Calculations on the etch step Cl2(g) → Cl (held as an anion, near the surface but with no covalent bond to it) + Cl (on the site's own Ge and its neighbour Si), with the surface's Ge-Si (the named bond) parted (the first reaction of Cl2 near the Ge-Si dimer bond of (*Si)2(*SiCl)GeCl) on Si0.5Ge0.5(100)-(2×1) surface, each dimer atom capped by one Cl (at a site where one Si atom starts bonded to Cl at 2.04, Ge at 2.38, Ge at 2.39, Ge at 2.46 Å, 1.22 nm² cell) with transition-state theory on RPBE//r²SCAN+rVV10 (remark: r2SCAN+rVV10 missed its lab check on barriers; another bond may react more easily; one random arrangement of the alloy) yield a log10 of the rate per vacant site in s⁻¹ for barrier crossing from the gas phase, 1 Torr and 25 °C of -17.3, a log10 of the rate per vacant site in s⁻¹ for barrier crossing from the gas phase, 1 Torr and 250 °C of -8.8 and a log10 of the rate per vacant site in s⁻¹ for barrier crossing from the gas phase, 1 Torr and 600 °C of -4.2.